{"formula": "Ba2AgAuAs2", "sg": "P-6m2", "case": "(11-20) surface, 9.1 Å film", "xc": "r²SCAN+SOC", "electron affinity χ [eV]": 2.84}
{"formula": "(100)-oriented BeHg₃S₄ surface", "sg": "I4̄2m, tetragonal", "case": "14.0 Å film", "xc": "N12", "electron affinity χ [eV]": 5.40}
{"formula": "(010)-oriented Al₂Ge₂O₇ surface", "sg": "P2₁/c, monoclinic", "case": "9.6 Å film", "xc": "hybrid DFT (HSE06)", "electron affinity χ [eV]": 4.15}
{"formula": "(010)-oriented SrCuCo₂F₈ surface", "sg": "Cmmm, orthorhombic", "case": "7.2 Å film", "xc": "DFT (r2SCAN)", "electron affinity χ [eV]": 5.60}
{"formula": "SrS3", "sg": "P-421m", "case": "(100) surface, 13.3 Å film", "xc": "DFT (r2SCAN)", "electron affinity χ [eV]": 3.79}
{"formula": "AsP", "sg": "C2/m, monoclinic", "case": "freestanding sheet, 3 layers", "xc": "HSE06+D3(BJ)", "electron affinity χ [eV]": 4.22}
{"formula": "(100)-oriented Ac₄CoCl₅ surface", "sg": "Immm, orthorhombic", "case": "4.0 Å film", "xc": "hybrid DFT (HSE06)", "remark": "doubtful: this k-mesh is coarse for a metal", "electron affinity χ [eV]": 2.47}
{"formula": "(110)-oriented calcium molybdate surface", "sg": "I4₁/amd, tetragonal", "case": "5.2 Å film", "xc": "DFT (r2SCAN)", "electron affinity χ [eV]": 3.51}
{"formula": "(311)-oriented fluorite calcium fluoride surface", "case": "16.3 Å film", "xc": "vdW-DF3-opt2", "electron affinity χ [eV]": 2.02}
{"formula": "(010)-oriented lithium zinc germanate surface", "sg": "Pmn2₁, orthorhombic", "case": "11.0 Å film", "xc": "vdW-DF2", "electron affinity χ [eV]": 3.36}
{"formula": "InSbSe", "sg": "Cm, monoclinic", "case": "freestanding sheet, 1 layer", "xc": "r²SCAN+rVV10", "remark": "doubtful", "electron affinity χ [eV]": 3.77}
{"formula": "(112̄0)-oriented ordered Mg₀.₂₅Zn₀.₇₅Te surface", "sg": "P3m1, trigonal", "case": "10.8 Å film", "xc": "DFT (r2SCAN)", "electron affinity χ [eV]": 3.12}
{"formula": "Ba2HgSb2", "sg": "Cmc21", "case": "(100) surface, 9.7 Å film", "xc": "GAM", "electron affinity χ [eV]": 2.79}
{"formula": "(010)-oriented fergusonite lutetium niobate surface", "case": "5.4 Å film", "xc": "DFT (r2SCAN)", "electron affinity χ [eV]": 3.07}
{"formula": "mercury(II) bromide", "sg": "P3̄m1, trigonal", "case": "freestanding sheet, 2 layers", "xc": "rev-vdW-DF2", "electron affinity χ [eV]": 5.37}
{"formula": "(100)-oriented Hg₂ZnTe₃ surface", "sg": "I4̄m2, tetragonal", "case": "11.2 Å film", "xc": "r²SCAN+D3(BJ)", "electron affinity χ [eV]": 4.13}
{"formula": "(100)-oriented β-strontium hafnium sulfide surface", "case": "7.0 Å film", "xc": "DFT (PBEsol)", "electron affinity χ [eV]": 4.05}
{"formula": "(110)-oriented SrPdTe surface", "sg": "I4₁md, tetragonal", "case": "9.4 Å film", "xc": "SCAN+rVV10", "electron affinity χ [eV]": 3.17}
{"formula": "(112̄0)-oriented BaSrPt surface", "sg": "P3m1, trigonal", "case": "4.4 Å film", "xc": "HSE03", "electron affinity χ [eV]": 2.33}
{"formula": "(112̄0)-oriented CsLaTe₂ surface", "sg": "R3̄m, rhombohedral", "case": "7.0 Å film", "xc": "hybrid DFT (HSE06)", "electron affinity χ [eV]": 2.47}
{"formula": "(112̄0)-oriented KPtO₆I surface", "sg": "P312, trigonal", "case": "7.8 Å film", "xc": "DFT (PBEsol)", "electron affinity χ [eV]": 5.87}
{"formula": "CaBe2N2", "sg": "I4/mcm", "case": "(100) surface, 11.1 Å film", "xc": "DFT (LDA)", "electron affinity χ [eV]": 3.32}
{"formula": "(112̄0)-oriented GaAl₃N₃As surface", "sg": "P3m1, trigonal", "case": "8.2 Å film", "xc": "r²SCAN+D3(BJ)-ATM", "electron affinity χ [eV]": 3.70}
{"formula": "(001)-oriented SrAg₂Te₂ surface", "sg": "C2/c, monoclinic", "case": "10.1 Å film", "xc": "HISS", "electron affinity χ [eV]": 2.79}
{"formula": "InAs", "sg": "P42/mnm", "case": "(001) surface, 10.8 Å film", "xc": "hybrid DFT (HSE06)", "electron affinity χ [eV]": 4.33, "measured": "InAs (phase not stated): electron affinity = 4.9 eV (vacuum-cleaved surface)"}
{"formula": "TiGeTe₄", "sg": "Cmc2₁, orthorhombic", "case": "freestanding sheet, 1 layer", "xc": "DFT (LDA)", "electron affinity χ [eV]": 4.41}
{"formula": "(010)-oriented RbKSe₅ surface", "sg": "Cm, monoclinic", "case": "21.0 Å film", "xc": "rev-vdW-DF2", "remark": "doubtful: the cells may differ in a second way, such as a distortion that only some of them made, so their differences needn't come from the stated change", "electron affinity χ [eV]": 3.63}
{"formula": "(110)-oriented TiSnS₄ surface", "sg": "Imma, orthorhombic", "case": "7.5 Å film", "xc": "DFT (LDA)", "electron affinity χ [eV]": 5.62}
{"formula": "(100)-oriented FrCdP surface", "sg": "P4/nmm, tetragonal", "case": "11.2 Å film", "xc": "HSEsol+SOC", "electron affinity χ [eV]": 2.64}
{"formula": "(112̄0)-oriented ordered YP₀.₈Sb₀.₂ surface", "sg": "R3̄m, rhombohedral", "case": "4.0 Å film", "xc": "rev-vdW-DF2", "electron affinity χ [eV]": 3.62}
{"formula": "(101̄0)-oriented MgZn₂O₃ surface", "sg": "P3̄m1, trigonal", "case": "10.4 Å film", "xc": "HSE12", "electron affinity χ [eV]": 4.47}
{"formula": "(010)-oriented CsPdCl₃ surface", "sg": "Ibam, orthorhombic", "case": "13.6 Å film", "xc": "TASK", "electron affinity χ [eV]": 3.76}